## aqueous equilibrium [Bi(NH3)3(H2O)3]³⁺ + NH3 + H2O ⇌ [Bi(NH3)4(H2O)4]³⁺
PBE0-D3(BJ)/SMD//B3LYP-D4 with 12 explicit outer waters results
remark: the same calculation in ωB97M-V/SMD missed its lab check; the method's mean absolute error on like measurements is 2.2 log units
log10 of the stability constant at 25 °C: 5.0

## gaseous Si(NEt2)(OMe)2, name: (diethylamido)dimethoxosilicon
ωB97X-D3(BJ) results
Hirshfeld partial charge on silicon: 0.36 e
Hirshfeld charge on the NEt2 ligand: -0.06 e
Hirshfeld partial charge of each methoxide ligand: -0.14 e
Hirshfeld ρs(Si): 0.69
Hirshfeld α − β electron population on the N(CH₂CH₃)₂ ligand: 0.15
Hirshfeld spin population of each OMe group: 0.1

## the gas-phase ion-pair formation e⁻ + GaMe2(OH) → GaMe2⁺ + OH⁻ + e⁻
CCSD(T)//ωB97X-D3(BJ) results
remark: not checked against measurements
0 K thermochemical threshold energy: 8.94 eV

## isolated Mo adatom on Mo(110) with 0.25 ML of W substituted into the surface layer
r²SCAN+rVV10 results
remark: the added element's arrangement is assumed
dTS(ad–Mo), shortest, lowest-barrier hop: 2.34 Å
adatom height at the transition state of the easiest hop, relative to the clean surface's outermost atom: 1.82 Å
Bader partial charge at the lowest-barrier hop's transition state: -0.04 e
size of the adatom's Hirshfeld spin moment at the activated state of the easiest hop: 0.00 Bohr magnetons

## substitutional Ta on the Ni site 3.8 Å below the Ni-terminated δ-Ni2Si(100) surface, cell edges b₀ < a₀ < c₀
BEEF-vdW on rescaled rev-vdW-DF2 geometries results
remark: the same calculation in rev-vdW-DF2 missed its lab check on pure metals; the clean slab may be magnetic; a whole plane shifted sideways, so it may depend on the slab's size
reaction energy for substituting Ta for Ni, consuming solid Ta and forming ferromagnetic solid Ni: 1.36 eV

## gaseous ReF2
ωB97M-V//PBE0-D3(BJ) results
energy of the quartet relative to the sextet: 26.6 kJ/mol
energy of the broken-symmetry doublet relative to the sextet: 51.8 kJ/mol

## non-crystalline SiO2 of normal mass density from a bond-switching simulation, one CO molecule, at the top of the barrier for crossing a ring of 8 Si and 8 O at one periodic cell's bottleneck, centred 2.41 Å from the nearest atom of the undisturbed structure, closest gas–glass contact C–O 2.49 Å
r²SCAN+rVV10 results
remark: the glass is a bond-switching model
highest harmonic vibrational wavenumber of the guest in the rigid glass: 2150 cm-1
2nd highest harmonic vibrational wavenumber of the guest in the rigid glass: 340 cm-1
harmonic vibrational frequency of the guest's 3rd highest mode with the glass atoms frozen: 250 cm-1
ω_harm of the guest (4th highest mode, fixed host): 210 cm-1
ω_harm of the guest (5th highest mode, fixed host): 180 cm-1

## borophosphosilicate glass (BPSG) with 3 B and 2 P atoms per 14 Si atoms (Si28B6P4O75 cell), reaction Si-O + H2O → Si-OH + H-O of one molecule with one Si-O bond, attack on Si bonded to 4 O, cleaving one typical 1.64 Å bond to O that bridges 2 Si at 128°
transition-state theory on r²SCAN+rVV10 results
remark: not checked against measurements; the glass is a bond-switching model; a higher saddle may lie on the way; no tunnelling or back reaction
log₁₀ A (pre-exponential factor A in s⁻¹, with zero-point correction, 900 °C): 11.9

## bare α-Al2O3(0001), surface Al atom (bonded to 5 O; 0.7 Å below the adsorbate-free surface's top heavy atom) beside intact adsorbed MgCp2, coverage 0.73 per nm²
PBEsol ΔSCF on r²SCAN+rVV10 geometries results
remark: its lab check passed, but had no case like this; partly dissociated, with a bond stretched by over 18%
Al 2p3/2 core-level shift with respect to the substrate line: -0.14 eV

## Ti at the Σ11 (113)[1-10] symmetric tilt grain boundary in fcc Al, substituting for Al, 1.08 solute atoms per nm²
r²SCAN + Landauer transport results
remark: this method missed its lab check on pure metals' clean boundaries; may not be converged
excess specific resistance relative to the clean boundary: 0.098 fΩ m²
resistance-area product: 0.445 fΩ m²
average reflection probability R: 38.9 %
Landauer conductance per unit area: 0.8759 ×10¹⁵ S/m²

## InGaZnO4 (R3m) with Ti on 25% of the Ga sites (3.1×10²¹ cm⁻³), crystal with Ga and Zn in separate layers, periodic array of neutral dopants, at the undoped r2SCAN lattice, no spin-orbit coupling
TASK on r²SCAN geometries results
remark: the same calculation in HSE06 missed its lab check; the band is ill-defined, so it's taken as rigid; dopant states pin the Fermi level, so the carrier count is an estimate
Fermi level relative to the valence band maximum: 4.098 eV
increase in the optical gap ΔEg,opt: 1.431 eV

## NiSi2 (nickel disilicide) (Fm-3m), brittle cleavage parallel to the (110) crystallographic plane, fluorite structure, cleaved between atomic layers 1.90 Å apart, both surfaces terminated by Ni and Si
r²SCAN results
cohesive stress at a rigid separation of 0.15 Å: 15.1 GPa
cohesive stress at a rigid separation of 0.3 Å: 22.3 GPa
cohesive stress at a rigid separation of 0.45 Å: 23.9 GPa
cohesive stress at a rigid separation of 0.6 Å: 22.5 GPa
cohesive stress at a rigid separation of 0.8 Å: 17.9 GPa
cohesive stress at a rigid separation of 1.05 Å: 12.6 GPa

## aqueous cleavage of the Si-Si bond of Si(OH)-Si under the dimer of a nine-atom cage cut from Si(100) and capped with H (a cluster model of silicon) by HF, microsolvated by 3 extra waters, 1 mol/L etchant, associative route
ωB97M-V/SMD//B3LYP-D4 results
remark: this method missed its lab check
ΔG‡ component at 25 °C from the electronic energy in vacuum: 53.7 kJ/mol
continuum solvation contribution to the Gibbs energy of activation at 25 °C: -34.5 kJ/mol
ΔZPE term of the free-energy barrier ΔG‡ at 25 °C: 4.2 kJ/mol
thermal enthalpy contribution to the Gibbs free energy of activation at 25 °C: 1.7 kJ/mol
entropy correction (-TΔS) to the Gibbs activation energy at 25 °C: 47.7 kJ/mol

## the reaction Ti(CH3CH(CH3)O)2(NH)* → Ti(CH3CH(CH3)OH)(CH3CH(CH3)O)N* on N/Ti-terminated TiN(100)
harmonic transition-state theory on optB88-vdW//rev-vdW-DF2 results
remark: the same calculation in rev-vdW-DF2 missed its lab check on barriers
log₁₀ of the forward rate constant kf (s⁻¹) at 200 °C: -7.8
log₁₀ of the forward rate constant kf (s⁻¹) at 300 °C: -4.3
log₁₀ of the forward rate constant kf (s⁻¹) at 400 °C: -1.9
decadic logarithm of the backward rate coefficient in s⁻¹ at 300 °C: 10.6

## Si(100)-(2×1), with one H on each dimer atom, one impact of a neutral 25 eV He atom, incident along the normal, on a line that passes 1.92 Å from Si 1.2 Å below the top and 0.14 Å from Si 2.5 Å below the top, slab at 0 K, depths below the host's highest atom, negative above it
r²SCAN molecular dynamics results
remark: the pseudopotentials make the closest collision's repulsion too low; one trajectory, not a mean
ΔE_pot at 76.1 fs: 8.40 eV

## bare Cu(111), reaction SiH4 → SiH3* + H*, 0.88 nm² cell
RPBE//r²SCAN+rVV10 results
remark: r2SCAN+rVV10 missed its lab check on barriers; the saddle may be that of another motion
ETS − EIS, with the adsorbed state as initial state (IS): 0.03 eV
apparent barrier (transition state vs. separated reactants): 0.47 eV
highest energy barrier from a minimum lying on the path itself: 0.10 eV

## wurtzite GaN with Zn on 25% of the cation sites and Nb on 12.5% of the cation sites, stress-free, one quasi-random Ga30Zn12Nb6N48 cell, uniform polarization reversal through the layered hexagonal structure
r²SCAN+rVV10 results
mean distance moved by the anions relative to the cations: 1.267 Å
average dynamical charge per anion along the switching path: -2.99 e

## bare Ru(0001) surface versus a methylated amorphous SiO2 surface used to model SiOCH, with 2.8 Si-CH3 and 1.4 OH per nm², initial uptake of bis(ethylcyclopentadienyl)ruthenium after the inhibitor 1,2,4-triazole (100 Pa; a full layer wherever it stays), gas-phase precursor at a pressure of 10 Pa
transition-state theory on r²SCAN+rVV10 (no better than guessing on published processes) results
remark: this method missed its lab check on sticking probabilities; first steps on ideal surfaces, not a film's selectivity; one patch of a glass that a learned potential made; the limits are for a further step that takes 1 s or no time; the slab may have a lower form; this approach missed its lab check on selectivity; uptake on Ru(0001) is rough; uptake on SiOCH may be too high
lower limit of the common logarithm of the Ru(0001)-to-SiOCH uptake-rate ratio at 150 °C: 14.7
upper bound on log10 of the uptake-rate ratio, Ru(0001) to SiOCH, at 150 °C: 18.7

## Re3N (P-6m2)
LAK results
remark: not checked against measurements
(ρ₀λ)_a, constant mean free path: 10.5 ×10⁻¹⁶ Ω m²
(ρ₀λ)_c, constant mean free path: 6.32 ×10⁻¹⁶ Ω m²
product of bulk resistivity and electron mean free path, averaged over current directions, with constant mean free path: 8.59 ×10⁻¹⁶ Ω m²

## GaF3(01-12) with one added GaF3 unit, reaction Ga(CH3)2* + F* + Al(CH3)3(g) → Ga(CH3)3* + AlF(CH3)2(g) at the added Ga atom (originally bonded to 6 F), simulation cell with a 2.01 nm² cross-section parallel to the surface
rev-vdW-DF2//r²SCAN+rVV10 results
remark: not checked against measurements; a state may be metastable
ΔE_uptake of the ligand: -0.31 eV

## O vacancy near the interface of monoclinic ZrO2(001) on amorphous SiO2, 4.9 Å deep in the a-SiO2 layer measured from interface 1, bonded to 2 Si
r²SCAN results
remark: one site in one model; a metastable level in HSE06; the same calculation in HSE06 missed its lab check
defect level (+2/+1) measured from the valence band edge of monoclinic ZrO2: 1.16 eV
defect level (+1/0) measured from the valence band edge of monoclinic ZrO2: 0.63 eV

## XeF2 on the monoclinic HfO2(-111) facet, hydroxylated with 2.3 terminal and 2.3 bridging OH per nm² and carrying 2.3 H2O per nm², associative (non-dissociative) adsorption at 0.76 nm⁻²
r²SCAN+rVV10 results
remark: at best metastable, as a reacted form is lower in r2SCAN+rVV10
Q_Bader(adsorbate), net: -0.03 e
shift in the local vacuum level above the surface upon adsorption: 0.01 eV

## Ru(0001), with a quarter layer of O in hcp hollows (2×2), surface Ru atom (bonded to 9 Ru, and to O and C of the adsorbate; 1.2 Å below the adsorbate-free surface's top heavy atom; one of 2 alike) beside the adsorbed product of the step Ru(dmbd)(CO)3 → C9H9O3Ru* + H* (Ru(dmbd)(CO)3 dissociates at a C-H bond of one of the diene's methyls; dmbd = 2,3-dimethylbutadiene), coverage 0.99 per nm²
PBEsol ΔSCF on r²SCAN+rVV10 geometries results
remark: its lab check passed, but had no case like this; the product may have lower forms
EB(Ru 3d5/2) (EF = 0, calibrated to one experimental line): 279.87 eV
Ru 3d5/2 core-level shift with respect to the substrate line: -0.12 eV

## elementary step cyclo[CCCHCHCH]_ads → CHCHCHCC_ads at the Ni/Si-terminated NiSi(111) surface
RPBE//rev-vdW-DF2 results
remark: not checked against measurements
reaction energy at infinite separation of the adsorbed species: 0.99 eV

## the gas-phase ion-pair formation e⁻ + NtBu → (CH3)2CN⁺ (rearranged) + CH3⁻ + e⁻, parent molecule: tert-butylnitrene
B2GP-PLYP-D3(BJ)//ωB97X-D3(BJ) results
remark: not checked against measurements
0 K thermochemical threshold energy: 6.85 eV

## Ti-doped m-HfO2 (P21/c), 3.12 cat% Ti, fully relaxed, single Hf31TiO64 SQS
r²SCAN+rVV10 results
volumetric mass density: 10.052 g/cc
effective polar phonon frequency ω_eff: 343 cm-1

## gas-phase dissociative ionization e⁻ + InH2(hmds) → InH(hmds) + H⁺ + 2 e⁻, hmds: bis(trimethylsilyl)amido
r²SCAN-D4//ωB97X-D3(BJ) results
remark: not checked against measurements
0 K thermochemical threshold energy: 16.42 eV

## GaN:Se (P6₃mc) with [Se] = 6.1×10²⁰ cm⁻³ (1.39% of N sites), neutral dopants arranged periodically, fixed undoped r2SCAN cell, without spin-orbit interaction
TASK on r²SCAN geometries results
remark: not checked against measurements
M_rms·V_cell for dopant scattering of electrons (q = 0.40 Å⁻¹, states 0.65 eV from Ec): 94 eV Å³

## ZrCl4 + N2H4 → Zr(NH2NH)Cl3 + HCl (gas-phase protonolysis)
ωB97M-V//ωB97X-D3(BJ) results
remark: this method missed its lab check on transition metals' reaction enthalpies
ΔH of reaction at 298 K: 13.2 kJ/mol
ΔG of reaction at 100 °C and 1 bar: 15.7 kJ/mol
ΔG of reaction at 200 °C and 1 bar: 16.1 kJ/mol
ΔG of reaction at 300 °C and 1 bar: 16.3 kJ/mol
ΔG of reaction at 400 °C and 1 bar: 16.3 kJ/mol

## amorphous InGaZnO4 with one O atom replaced by N, oxygen site, original nearest neighbors: Ga 1.83 Å, Zn 1.93 Å, Zn 1.96 Å
r²SCAN results
remark: a learned potential made the glass; not checked against measurements, and a related check on crystals missed; one site in one model
O vacancy filling energy relative to ½N2 (q = 0 empty, q = -1 filled, EF at the CBM, negative if exothermic): 0.41 eV
O vacancy filling energy relative to ½N2 (q = +2 empty, q = -1 filled, EF at the CBM, negative if exothermic): 1.38 eV

## Si-Br cleavage reaction between the HF2⁻ anion and halogen-etched silicon in aqueous media (cluster model: SiH(SiH3)2-Br), microsolvated by 3 extra waters, 1 mol/L etchant, associative route
ωB97M-V/SMD//B3LYP-D4 results
remark: this method missed its lab check
Gibbs free energy of activation ΔG‡ at 25 °C for the greatest climb from the reactants or any previously reached minimum: 69.1 kJ/mol
log10 of the pseudo-first-order Eyring rate constant per bond in s⁻¹ at 25 °C and 1 mol/L etchant: 0.7
common logarithm of the per-bond second-order rate constant k2 in L mol⁻¹ s⁻¹ (Eyring theory, 25 °C, infinite dilution): 4.1

## Si–O bond cleavage in SiH(OH)2–OSiH3 (HSQ cluster model) by HF in aqueous solution, microsolvated by 3 extra waters, 1 mol/L etchant, associative route
ωB97M-V/SMD//B3LYP-D4 results
remark: this method missed its lab check; in ωB97M-V/SMD it lies below a neighboring minimum, so is no barrier from that side
G_rel of the 2nd TS (H transfer, 25 °C, reference: reactants at infinite separation): 39.4 kJ/mol
free energy of the third transition state (Si-O bond breaking) with respect to the isolated reactants at 25 °C: 31.5 kJ/mol